Relaxed structures from a DFT study of HBr adsorbed on Mo(321) precovered with 6.3 Br per nm²

They can include metastable forms and reference structures, such as a clean host or a free molecule. Learned potentials proposed many of the starting structures, and made any amorphous part.

A slab (Br8HMo66), relaxed in rev-vdW-DF2 with the first 30 atoms held:
75
Lattice="9.9571 0 0 -1.9914 11.1768 0 0 0 25" pbc="T T F"
Mo 0 0 6
Mo 7.966 1.863 6
Mo 5.974 3.726 6
Mo 3.983 5.588 6
Mo 1.991 7.451 6
Mo 0 9.314 6
Mo 2.987 0.532 6.841
Mo 0.996 2.395 6.841
Mo 8.961 4.258 6.841
Mo 6.97 6.121 6.841
Mo 4.978 7.983 6.841
Mo 2.987 9.846 6.841
Mo 5.974 1.065 7.683
Mo 3.983 2.927 7.683
Mo 1.991 4.79 7.683
Mo 0 6.653 7.683
Mo 7.966 8.516 7.683
Mo 5.974 10.379 7.683
Mo 8.961 1.597 8.525
Mo 6.97 3.46 8.525
Mo 4.978 5.322 8.525
Mo 2.987 7.185 8.525
Mo 0.996 9.048 8.525
Mo -0.996 10.911 8.525
Mo 3.983 0.266 9.366
Mo 1.991 2.129 9.366
Mo 0 3.992 9.366
Mo 7.966 5.854 9.366
Mo 5.974 7.717 9.366
Mo 3.983 9.58 9.366
Mo 6.985 0.816 10.215
Mo 4.994 2.66 10.214
Mo 3.012 4.538 10.213
Mo 1.012 6.405 10.228
Mo -0.977 8.249 10.218
Mo 6.997 10.122 10.204
Mo 0.037 1.315 11.045
Mo 8 3.178 11.068
Mo 6.024 5.033 11.059
Mo 4.016 6.912 11.066
Mo 2.027 8.758 11.107
Mo 0.039 10.633 11.066
Mo 1.019 3.707 11.819
Mo 4.989 9.296 11.825
Mo 5.003 0 11.907
Mo 3.009 1.888 11.876
Mo -0.965 5.597 11.923
Mo 7.016 7.48 11.87
Mo 7.987 0.44 12.714
Mo 3.991 4.18 12.735
Mo 7.957 9.801 12.745
Mo 5.977 2.333 12.819
Mo 2.012 6.023 12.765
Mo -0.02 7.936 12.817
Mo 5.028 6.651 13.449
Mo 0.981 1.123 13.528
Mo 8.959 2.925 13.463
Mo 6.963 4.934 13.488
Mo 0.991 10.559 13.465
Mo 2.994 8.57 13.592
Mo 2.01 3.449 14.286
Mo 0.037 5.17 14.255
Mo 5.987 9.052 14.276
Mo 4.025 10.772 14.263
Mo 3.988 1.561 14.429
Mo 7.933 7.151 14.438
Br 6.983 3.091 15.304
Br 0.75 8.825 15.313
Br 3.258 6.55 15.353
Br 0.235 0.63 16.141
Br 5.167 0.288 16.543
Br -0.787 5.883 16.535
Br 2.978 2.964 16.603
Br 6.783 8.395 16.573
H 1.277 1.487 16.762

A slab (Br8HMo66), relaxed in rev-vdW-DF2 with the first 30 atoms held:
75
Lattice="9.9571 0 0 -1.9914 11.1768 0 0 0 25" pbc="T T F"
Mo 0 0 6
Mo 7.966 1.863 6
Mo 5.974 3.726 6
Mo 3.983 5.588 6
Mo 1.991 7.451 6
Mo 0 9.314 6
Mo 2.987 0.532 6.841
Mo 0.996 2.395 6.841
Mo 8.961 4.258 6.841
Mo 6.97 6.121 6.841
Mo 4.978 7.983 6.841
Mo 2.987 9.846 6.841
Mo 5.974 1.065 7.683
Mo 3.983 2.927 7.683
Mo 1.991 4.79 7.683
Mo 0 6.653 7.683
Mo 7.966 8.516 7.683
Mo 5.974 10.379 7.683
Mo 8.961 1.597 8.525
Mo 6.97 3.46 8.525
Mo 4.978 5.322 8.525
Mo 2.987 7.185 8.525
Mo 0.996 9.048 8.525
Mo -0.996 10.911 8.525
Mo 3.983 0.266 9.366
Mo 1.991 2.129 9.366
Mo 0 3.992 9.366
Mo 7.966 5.854 9.366
Mo 5.974 7.717 9.366
Mo 3.983 9.58 9.366
Mo 6.993 0.804 10.233
Mo 5.004 2.659 10.216
Mo 3.009 4.521 10.217
Mo 1.016 6.398 10.201
Mo -0.985 8.259 10.226
Mo 6.986 10.113 10.211
Mo 4.01 6.903 11.031
Mo 0.047 1.312 11.066
Mo 8.009 3.184 11.072
Mo 6.018 5.04 11.062
Mo 2.024 8.771 11.068
Mo 0.029 10.633 11.076
Mo 1.026 3.739 11.822
Mo 3.023 1.84 11.922
Mo -0.966 5.578 11.906
Mo 6.968 7.464 11.854
Mo 4.995 9.306 11.919
Mo 3.009 11.172 11.861
Mo 7.982 0.488 12.732
Mo 3.991 4.235 12.732
Mo 0.012 7.916 12.712
Mo 5.998 2.334 12.788
Mo 2.012 6.079 12.763
Mo 7.961 9.78 12.803
Mo 0.989 1.23 13.492
Mo 8.993 2.916 13.494
Mo 6.993 4.909 13.485
Mo 4.993 6.656 13.496
Mo 2.991 8.502 13.464
Mo 0.995 10.357 13.58
Mo 4.026 1.528 14.294
Mo 2.009 3.511 14.328
Mo 0.105 5.251 14.273
Mo 7.908 7.135 14.336
Mo 5.98 9.014 14.308
Mo 3.862 10.906 14.314
Br 7.068 3.091 15.346
Br -1.062 10.56 15.289
Br 2.207 9.311 15.841
Br 5.771 7.007 16.073
Br 5.541 10.682 16.31
Br -0.543 6.504 16.409
Br 3.214 2.716 16.475
H 2.608 6.192 16.872
Br 2.811 6.19 18.299

A slab (Br8HMo66), relaxed in rev-vdW-DF2 with the first 30 atoms held:
75
Lattice="9.9571 0 0 -1.9914 11.1768 0 0 0 25" pbc="T T F"
Mo 0 0 6
Mo 7.966 1.863 6
Mo 5.974 3.726 6
Mo 3.983 5.588 6
Mo 1.991 7.451 6
Mo 0 9.314 6
Mo 2.987 0.532 6.841
Mo 0.996 2.395 6.841
Mo 8.961 4.258 6.841
Mo 6.97 6.121 6.841
Mo 4.978 7.983 6.841
Mo 2.987 9.846 6.841
Mo 5.974 1.065 7.683
Mo 3.983 2.927 7.683
Mo 1.991 4.79 7.683
Mo 0 6.653 7.683
Mo 7.966 8.516 7.683
Mo 5.974 10.379 7.683
Mo 8.961 1.597 8.525
Mo 6.97 3.46 8.525
Mo 4.978 5.322 8.525
Mo 2.987 7.185 8.525
Mo 0.996 9.048 8.525
Mo -0.996 10.911 8.525
Mo 3.983 0.266 9.366
Mo 1.991 2.129 9.366
Mo 0 3.992 9.366
Mo 7.966 5.854 9.366
Mo 5.974 7.717 9.366
Mo 3.983 9.58 9.366
Mo 6.993 0.803 10.234
Mo 5.004 2.658 10.214
Mo 3.009 4.52 10.216
Mo 1.015 6.399 10.2
Mo -0.985 8.259 10.226
Mo 6.986 10.113 10.212
Mo 4.011 6.903 11.03
Mo 0.047 1.311 11.067
Mo 8.009 3.183 11.073
Mo 6.019 5.039 11.062
Mo 2.024 8.771 11.067
Mo 0.029 10.632 11.078
Mo 1.025 3.739 11.82
Mo 3.024 1.841 11.923
Mo -0.966 5.577 11.906
Mo 6.968 7.464 11.856
Mo 4.996 9.304 11.919
Mo 3.008 11.172 11.863
Mo 7.983 0.483 12.733
Mo 3.992 4.237 12.729
Mo 0.01 7.917 12.712
Mo 5.997 2.333 12.788
Mo 2.009 6.079 12.757
Mo 7.962 9.783 12.806
Mo 0.991 1.231 13.494
Mo 8.995 2.915 13.492
Mo 6.995 4.911 13.488
Mo 4.99 6.653 13.496
Mo 2.991 8.499 13.462
Mo 0.996 10.357 13.583
Mo 4.027 1.533 14.298
Mo 2.006 3.516 14.327
Mo 0.104 5.252 14.271
Mo 7.907 7.137 14.338
Mo 5.981 9.008 14.309
Mo 3.857 10.904 14.313
Br 7.055 3.07 15.319
Br -1.058 10.562 15.291
Br 2.218 9.299 15.844
Br 5.737 6.996 16.077
Br 5.547 10.684 16.303
Br -0.485 6.552 16.416
Br 3.235 2.768 16.472
H 8.022 5.134 17.961
Br 7.205 4.387 18.889

A slab (Br8HMo66), relaxed in rev-vdW-DF2 with the first 30 atoms held:
75
Lattice="9.9571 0 0 -1.9914 11.1768 0 0 0 25" pbc="T T F"
Mo 0 0 6
Mo 7.966 1.863 6
Mo 5.974 3.726 6
Mo 3.983 5.588 6
Mo 1.991 7.451 6
Mo 0 9.314 6
Mo 2.987 0.532 6.841
Mo 0.996 2.395 6.841
Mo 8.961 4.258 6.841
Mo 6.97 6.121 6.841
Mo 4.978 7.983 6.841
Mo 2.987 9.846 6.841
Mo 5.974 1.065 7.683
Mo 3.983 2.927 7.683
Mo 1.991 4.79 7.683
Mo 0 6.653 7.683
Mo 7.966 8.516 7.683
Mo 5.974 10.379 7.683
Mo 8.961 1.597 8.525
Mo 6.97 3.46 8.525
Mo 4.978 5.322 8.525
Mo 2.987 7.185 8.525
Mo 0.996 9.048 8.525
Mo -0.996 10.911 8.525
Mo 3.983 0.266 9.366
Mo 1.991 2.129 9.366
Mo 0 3.992 9.366
Mo 7.966 5.854 9.366
Mo 5.974 7.717 9.366
Mo 3.983 9.58 9.366
Mo 6.993 0.803 10.233
Mo 5.004 2.657 10.213
Mo 3.009 4.52 10.216
Mo 1.015 6.399 10.2
Mo -0.985 8.259 10.226
Mo 6.986 10.113 10.212
Mo 4.011 6.903 11.029
Mo 0.047 1.311 11.068
Mo 8.009 3.183 11.073
Mo 6.019 5.04 11.061
Mo 2.024 8.771 11.066
Mo 0.029 10.632 11.079
Mo 1.025 3.739 11.82
Mo 3.024 1.84 11.923
Mo -0.966 5.578 11.906
Mo 6.968 7.465 11.856
Mo 4.996 9.304 11.919
Mo 3.008 11.171 11.863
Mo 7.983 0.483 12.734
Mo 3.99 4.237 12.727
Mo 0.009 7.916 12.714
Mo 5.996 2.333 12.788
Mo 2.01 6.079 12.756
Mo 7.962 9.781 12.806
Mo 0.991 1.232 13.496
Mo 8.994 2.915 13.493
Mo 6.993 4.913 13.483
Mo 4.991 6.654 13.493
Mo 2.991 8.501 13.461
Mo 0.996 10.355 13.581
Mo 4.03 1.531 14.297
Mo 2.007 3.517 14.328
Mo 0.106 5.25 14.273
Mo 7.908 7.135 14.341
Mo 5.982 9.007 14.311
Mo 3.858 10.903 14.315
Br 7.042 3.08 15.318
Br -1.058 10.562 15.293
Br 2.215 9.294 15.845
Br 5.733 6.99 16.079
Br 5.54 10.675 16.316
Br -0.517 6.504 16.419
Br 3.284 2.798 16.463
Br -0.381 2.24 18.039
H 0.146 3.502 18.475
